NpCuSbO (P4/nmm) was studied in r²SCAN, where its total magnetic moment per atom equals 0.8 Bohr magnetons per atom. MnV5B8 (C2) (under biaxial strain of -1.5% in the (100) plane) was studied in GGA-PBEsol (remark: doubtful), where its max. atomic spin moment m_s equals 0.000 Bohr magnetons. CuGa2Te4 (P-42m) was studied in HSE06 (remark: without LO-TO splitting), where its highest phonon wavenumber at q = 0 (without LO–TO splitting) equals 226 cm^-1. Within HSE12s, Mn3IrRhSe8 (Cm) (pressure: 1 GPa) (remark: not the ground state) is found to have a max. atomic spin moment m_s of 4.529 Bohr magnetons. Ru5CuAl6 (Cmmm) was studied in PET-OMat-S (machine-learned potential), where its volume equals 14 Å^3/atom. Hg2Mg2S3Te (Cm) was studied in HSE06+BSE, where its median ħω of optical transitions equals 4.152 eV. Within r²SCAN, La3Au2Pb4 (C2/m) is found to have an average Pb-site bond length (3 nearest neighbors) of 2.930 Å. NbMo7 (P4/mmm) (at 10 GPa) was studied in HSE06, where its calculated VBM–CBM gap equals 0.0 eV. FeBi2O6 (Pnnm) was studied in PBEsol+DMFT, where its maximum long-time d-shell magnetic moment in the paramagnetic phase equals 2.622 Bohr magnetons and its max. instantaneous d moment equals 2.949 Bohr magnetons. Within LDA, Cu2MoCl6 (R-3) is found to have a DOS near E_F (about ±0.2 eV) of 0.477 states/eV per atom, a spin polarisation near the Fermi level of 99.98 % and a max. atomic spin moment m_s of 1.638 Bohr magnetons. Within GGA-PBEsol, Mg2Mn2S3Se (R3m) (on the lattice of Mg2Cd2S3Se) is found to have an average electron effective mass of 2.78 m_0. Cr3Ge (Pm-3n) (ε_[111] = -1%, uniaxial) was studied in GGA-PBEsol, where its calculated VBM–CBM gap equals 0.0 eV. As measured, unstrained Cr3Ge (A15, Pm-3n) has a band gap of 0 eV (a metal, no gap).